| compound | space group | method | remark | Ga$_{3}$SbAs$_{2}$–Al$_{3}$SbAs$_{2}$ mixing energy (P3m1 endmembers as reference) [meV/atom] |
|---|---|---|---|---|
| Al5GaSb2As4 | P3m1 | PBEsol | doubtful: the cell and its end members may not have kept one structure | 8.869 |